Calculated properties

DD-PBE0 predicts that an interstitial O2 molecule in amorphous Ga-Zn oxide (Ga:Zn = 1:1) (at a site beside a void where it rests at charge 0 as a triplet O2 molecule, with O bonded to Zn at 2.33 Å, and O bonded to no metal) (remark: a learned potential made the glass; not checked against measurements, and a related check on crystals missed; one site in one model; includes a lasting rearrangement of the glass) has an effective correlation energy U of 0.60 eV. HISS gives O-site N near the a-SiO₂/a-InGaZnO₄ interface (interface 1, depth 5.5 Å into a-SiO₂, 2 silicon neighbors) (remark: one site in one model; the same calculation in HSE06 missed its lab check) a Hubbard U of the defect level, U_eff, with q = 0 as the middle charge state of 2.23 eV. HISS predicts that O-site N near the a-Al₂O₃/a-InGaZnO₄ interface (interface 2, depth 5.2 Å into a-Al₂O₃, 3 aluminum neighbors) (remark: one site in one model; a nearby site is lower; a lower state of another sort isn't counted; includes a wider rearrangement of the stack; not converged with the cell's size; an unsure charge correction; the same calculation in HSE06 missed its lab check) has a Hubbard U of the defect level, U_eff, with q = +4 as the middle charge state of 1.88 eV and a Hubbard U of the defect level, U_eff, with q = +3 as the middle charge state of -1.37 eV. DFT-r2SCAN predicts that an Al vacancy near the interface of Si₃N₄ on polar Al₀.₂₅Ga₀.₇₅N surfaces (1.4 Å inside Al₀.₂₅Ga₀.₇₅N from its N-polar (0001̄) interface with Si₃N₄ (interface 2), bonded to 4 N) (remark: one site in one model; includes a wider rearrangement of the stack; the same calculation in HSE06 missed its lab check) has a Hubbard U of the defect level, U_eff, with q = +2 as the middle charge state of -0.19 eV. HISS predicts that O-site N near the a-Al₂O₃/a-InGa₃Zn₂O₈ interface (d = 2.5 Å from interface 1 into a-InGa₃Zn₂O₈, first shell 2 Ga / 2 Zn) (remark: one site in one model; includes a wider rearrangement of the stack; not converged with the cell's size; an unsure charge correction; the same calculation in HSE06 missed its lab check) has a Hubbard U of the defect level, U_eff, with q = +4 as the middle charge state of 0.15 eV, a Hubbard U of the defect level, U_eff, with q = +3 as the middle charge state of -0.72 eV, a Hubbard U of the defect level, U_eff, with q = +2 as the middle charge state of 0.50 eV and a Hubbard U of the defect level, U_eff, with q = +1 as the middle charge state of -0.58 eV. HSE06 (relaxed in HSE06) gives one N atom replacing one O atom in amorphous In-Ga-Zn oxide (In:Ga:Zn atomic ratio 1:1:4) (O site with Ga–O = 1.83 Å, Zn–O = 1.98 Å and In–O = 2.05 Å before defect formation) (remark: a learned potential made the glass; not checked against measurements, and a related check on crystals missed; one site in one model; includes a lasting rearrangement of the glass) an effective correlation energy U of -0.31 eV. DFT-r2SCAN predicts that an O vacancy near the o-Hf₀.₅Zr₀.₅O₂(100)/a-Al₂O₃ interface (0.8 Å into the orthorhombic Hf0.5Zr0.5O2 from interface 1, at a site bonded to 1 Al + 1 Hf + 1 Zr) (remark: one site in one model; the same calculation in HSE06 missed its lab check) has a Hubbard U of the defect level, U_eff, with q = +1 as the middle charge state of 0.25 eV. HISS predicts that H_i near the Al₂O₃/In₀.₅Ga₀.₅As(110) interface (8.0 Å into the In0.5Ga0.5As from interface 2, the lower (110) face of In0.5Ga0.5As against Al2O3, bonded to 1 As at charge +1, bonded to 1 Ga at charge -1) (remark: one site in one model; its depth differs with its charge; the same calculation in HSE06 missed its lab check) has a Hubbard U of the defect level, U_eff, with q = 0 as the middle charge state of -0.99 eV. DFT-HSE06 gives a Ge vacancy near the interface of GeO2 on Ge(001) (5.1 Å into the Ge from interface 1, at a site bonded to 4 Ge) (remark: one site in one model; not converged with the cell's size; this method missed its lab check) a Hubbard U of the defect level, U_eff, with q = 0 as the middle charge state of 0.54 eV, a Hubbard U of the defect level, U_eff, with q = -1 as the middle charge state of 0.08 eV and a Hubbard U of the defect level, U_eff, with q = -2 as the middle charge state of 0.56 eV. DFT-HSE06 predicts that interstitial O near the interface of SiO2 on Si3N4 (5.8 Å into the amorphous SiO2 from interface 1, bonded to 1 O + 1 Si at charge 0, bonded to 2 Si at charge -2) (remark: one site in one model; the defect moves or rebonds away from this site; its depth differs with its charge; this method missed its lab check) has a Hubbard U of the defect level, U_eff, with q = -1 as the middle charge state of -1.67 eV. HISS predicts that O interstitial in amorphous InGaZnO₄ (where the defect of charge 0 is a peroxide species, first O coordinated to Ga at 1.88 Å and Zn at 2.07 Å, second to Zn at 2.00 and 2.22 Å) (remark: a learned potential made the glass; not checked against measurements, and a related check on crystals missed; a single hole may be bound too weakly; one site in one model; includes a lasting rearrangement of the glass; a lower form of another sort isn't counted) has an effective correlation energy U of -0.80 eV. r²SCAN+rVV10 predicts that an interstitial H defect in the near-interface region of an amorphous Al₂O₃/monolayer WSe₂ stack (depth 0.4 Å in 1L-WSe₂ (from interface 2), 1 O neighbours at q = +1, 1 Al neighbours at q = -1) (remark: one site in one model; includes a wider rearrangement of the stack; not converged with the cell's size; a charge may be bound only by the small cell; its depth differs with its charge; the same calculation in HSE06 missed its lab check) has a Hubbard U of the defect level, U_eff, with q = 0 as the middle charge state of -2.18 eV. TASK gives the N_O centre near the interface of Al₂O₃-capped GaN(0001) (interface 1 between GaN (Ga face, (0001)) and amorphous Al₂O₃, 2.7 Å into the Al₂O₃, 3 Al nearest neighbours) (remark: one site in one model; includes a wider rearrangement of the stack; not converged with the cell's size; the same calculation in HSE06 missed its lab check) a Hubbard U of the defect level, U_eff, with q = 0 as the middle charge state of 1.41 eV. TASK gives interstitial H near the interface of amorphous Al2O3 on SnO(001) (4.9 Å from interface 2 in a-Al₂O₃, bonded to 1 O for q = +1 and to 2 Al for q = -1) (remark: one site in one model; its depth differs with its charge; the same calculation in HSE06 missed its lab check) a Hubbard U of the defect level, U_eff, with q = 0 as the middle charge state of -3.00 eV. DFT-HSE06 predicts that V_Si near the SiO₂/Si(001) interface, model 3 (depth 7.6 Å in Si (interface 1), site coordinated by 4 Si) (remark: one site in one model; this method missed its lab check) has a Hubbard U of the defect level, U_eff, with q = +1 as the middle charge state of 0.38 eV, a Hubbard U of the defect level, U_eff, with q = 0 as the middle charge state of 0.52 eV and a Hubbard U of the defect level, U_eff, with q = -1 as the middle charge state of 0.28 eV. TASK predicts that a Si vacancy near the interface of Al2O3 on 4H-SiC(0001) (5.9 Å into the 4H-SiC from interface 1, the Si face, (0001), of 4H-SiC against Al2O3, at a site bonded to 4 C) (remark: one site in one model; the same calculation in HSE06 missed its lab check) has a Hubbard U of the defect level, U_eff, with q = -2 as the middle charge state of 0.34 eV and a Hubbard U of the defect level, U_eff, with q = -3 as the middle charge state of 0.51 eV. TASK gives oxygen interstitial near the heterointerface of an amorphous HfO₂ film on amorphous In₂O₃ (distance to interface 2 = 0.3 Å, in a-HfO₂, local coordination 1 Hf + 2 O at q = +2, 3 Hf at q = -2) (remark: one site in one model; the same calculation in HSE06 missed its lab check) a Hubbard U of the defect level, U_eff, with q = +1 as the middle charge state of -0.23 eV. DFT-HSE06 predicts that O_i near the SiO₂/Si₀.₅Ge₀.₅(001) interface, Si₀.₅Ge₀.₅ coherently strained to Si (Si₀.₅Ge₀.₅ side of interface 1, 0.1 Å in, coordinated by 2 Si when charged 0 and by 2 Si when charged -2) (remark: one site in one model; its rebonding leaves an atom further out short of a bond; this method missed its lab check) has a Hubbard U of the defect level, U_eff, with q = -1 as the middle charge state of -2.69 eV. DFT-r2SCAN gives O-site N near the a-HfO₂/a-InGaZn₄O₇ interface (d = 0.2 Å from interface 2 into a-InGaZn₄O₇, first shell 2 Hf / 1 Zn) (remark: one site in one model; the same calculation in HSE06 missed its lab check) a Hubbard U of the defect level, U_eff, with q = +1 as the middle charge state of 0.23 eV and a Hubbard U of the defect level, U_eff, with q = 0 as the middle charge state of 0.35 eV. HISS predicts that oxygen interstitial near the heterointerface of an amorphous HfO₂ film on amorphous InGaZnO₄ (interface 1, 3.8 Å deep in a-HfO₂, charge +2 bonded to 3 Hf, charge -2 bonded to 1 Ga + 2 Hf + 1 In) (remark: one site in one model; the defect moves or rebonds away from this site; its depth differs with its charge; the same calculation in HSE06 missed its lab check) has a Hubbard U of the defect level, U_eff, with q = -1 as the middle charge state of -2.04 eV. HISS gives Hf-site Zn near the a-HfO₂/a-InGa₃Zn₂O₈ interface (interface 1, depth 1.0 Å into a-HfO₂, 5 oxygen neighbors) (remark: one site in one model; involves a charge at which the stack's own anions bond to each other; the same calculation in HSE06 missed its lab check) a Hubbard U of the defect level, U_eff, with q = 0 as the middle charge state of 1.15 eV. DFT-HSE06 predicts that a regular Si atom (as a self-trapping site) near the interface of amorphous HfO2 on amorphous SiO2 (interface 1, depth 2.9 Å into a-SiO₂, 4 oxygen neighbors) (remark: one site in one model; a nearby site is lower; not converged with the cell's size; this method missed its lab check) has a Hubbard U of the defect level, U_eff, with q = -1 as the middle charge state of -0.60 eV. DFT-r2SCAN gives a missing Si atom near the interface of pseudomorphic Si on Si₀.₇₅Ge₀.₂₅(001) (depth in Si₀.₇₅Ge₀.₂₅ = 7.6 Å relative to interface 1, first-shell neighbours 1×Ge, 3×Si) (remark: one site in one model; a broken-symmetry spin state; the same calculation in HSE06 missed its lab check) a Hubbard U of the defect level, U_eff, with q = +1 as the middle charge state of 0.12 eV, a Hubbard U of the defect level, U_eff, with q = 0 as the middle charge state of 0.43 eV and a Hubbard U of the defect level, U_eff, with q = -1 as the middle charge state of 0.28 eV. DFT-HSE06 gives an O vacancy near the interface of amorphous La2O3 on amorphous HfO2 (5.4 Å into the amorphous HfO2 from interface 1, at a site bonded to 3 Hf) (remark: one site in one model; not converged with the cell's size; a lower structure may be missing; this method missed its lab check) a Hubbard U of the defect level, U_eff, with q = +1 as the middle charge state of -0.58 eV. DFT-HSE06 predicts that interstitial hydrogen close to the interface of amorphous Al₂O₃ with the (001) face of In₂O₃ in the bixbyite structure (2.1 Å deep on the bixbyite In₂O₃ side of interface 1, +1 charge state bonded to 1 O, -1 charge state bonded to 1 In) (remark: one site in one model; not converged with the cell's size; its depth differs with its charge; this method missed its lab check) has a Hubbard U of the defect level, U_eff, with q = 0 as the middle charge state of -3.25 eV. HISS gives a silicon monovacancy near the interface of Si₃N₄ with the (111) face of silicon (depth 1.7 Å in Si (interface 1), site coordinated by 4 Si) (remark: one site in one model; the defect moves or rebonds away from this site; the same calculation in HSE06 missed its lab check) a Hubbard U of the defect level, U_eff, with q = +1 as the middle charge state of -0.74 eV, a Hubbard U of the defect level, U_eff, with q = 0 as the middle charge state of 3.20 eV and a Hubbard U of the defect level, U_eff, with q = -1 as the middle charge state of -1.17 eV. HSE06 (relaxed in HSE06) gives a-Ga-Zn-O (Ga:Zn = 5:1) containing an O_i defect (site whose relaxed geometry at charge 0 is a peroxide anion, cation neighbors Ga at 1.92 and 2.02 Å for one O, Zn at 1.99 Å and Ga at 2.05 Å for its partner) (remark: a learned potential made the glass; not checked against measurements, and a related check on crystals missed; one site in one model) an effective correlation energy U of -0.17 eV. TASK gives the Si-for-C substitution in the near-interface region of the SiO₂/4H-SiC(112̄0) stack (4H-SiC region, 2.0 Å from interface no. 1, 4 Si in the site's first coordination shell) (remark: one site in one model; includes a wider rearrangement of the stack; the same calculation in HSE06 missed its lab check) a Hubbard U of the defect level, U_eff, with q = +1 as the middle charge state of -0.12 eV, a Hubbard U of the defect level, U_eff, with q = 0 as the middle charge state of 2.70 eV and a Hubbard U of the defect level, U_eff, with q = -1 as the middle charge state of 0.16 eV. HISS gives H_i near the HfO₂/GaN(0001) interface (interface 2: HfO₂ on the (0001̄) N-terminated face of GaN, site 0.1 Å into the GaN, bonded to 1 N at q = +1, to 2 Hf at q = -1) (remark: one site in one model; the H stays a proton, with its electrons on the stack's own atoms; the same calculation in HSE06 missed its lab check) a Hubbard U of the defect level, U_eff, with q = 0 as the middle charge state of -1.94 eV. DFT-r2SCAN predicts that a Si vacancy near the interface of HfSiO4 on Si(001) (8.6 Å into the Si from interface 1, the upper (001) face of Si against HfSiO4, at a site bonded to 4 Si) (remark: one site in one model; a nearby site is lower; a lower state of another sort isn't counted; the same calculation in HSE06 missed its lab check) has a Hubbard U of the defect level, U_eff, with q = +1 as the middle charge state of 0.44 eV. DFT-HSE06 predicts that a V_O defect in the vicinity of the interface between Al₂O₃ and the In-terminated (001) surface of InAs (1.1 Å into the amorphous Al2O3 from interface 2, the lower cation-terminated (001) face of InAs against Al2O3, at a site bonded to 2 Al + 1 In) (remark: one site in one model; not converged with the cell's size; a lower structure may be missing; this method missed its lab check) has a Hubbard U of the defect level, U_eff, with q = +1 as the middle charge state of -0.73 eV. HISS predicts that a Si vacancy near the interface of HfO₂/SiO₂ on Si₀.₇₅Ge₀.₂₅(001) strained in-plane to Si (interface 4 (SiO₂ at the lower (001) face of Si₀.₇₅Ge₀.₂₅), 3.1 Å into Si₀.₇₅Ge₀.₂₅, bonded to 2 Ge + 2 Si) (remark: one site in one model; a nearby site is lower; a lower state of another sort isn't counted; not converged with the cell's size; the same calculation in HSE06 missed its lab check) has a Hubbard U of the defect level, U_eff, with q = 0 as the middle charge state of 0.29 eV and a Hubbard U of the defect level, U_eff, with q = -1 as the middle charge state of 0.52 eV.